Computed values

| crystal | space group | system | functional | frequency below which phonons contribute 50% of κ_L in 100 nm grains [cm^-1] | frequency below which phonons contribute 90% of κ_L in 100 nm grains [cm^-1] |
|---|---|---|---|---|---|
| manganese tantalate (MnTa2O6) | P42/mnm | T = 600 K | r2SCAN+U | 83 | 296 |
| BaMg2V2O8 | R-3 | T = 300 K | r2SCAN | 120 | 346 |
| HfTaMoO6 | P-31c | T = 300 K | r2SCAN+U | 93 | 270 |
| Ba2ZnAs2 | Cmc21 | T = 600 K | r2SCAN+rVV10 | 42 | 110 |